compound & symmetry & method & result \\
\hline
γ-lithium tetrathiophosphate & - & DFT (r2SCAN) & bulk modulus 34 GPa \\
AuS2I & Pnnm & hybrid DFT (HSE06) & theoretical least direct gap 1.70 eV \\
Pt$_3$Te$_2$Se$_4$ & C2/m & DFT (r2SCAN) & spin polarisation of the current, negative for the minority spin 0.0 % \\
Ra$_2$LaBiO$_6$ & Fm$\bar{3}$m & hybrid DFT (HSE06) & theoretical band gap 3.7 eV \\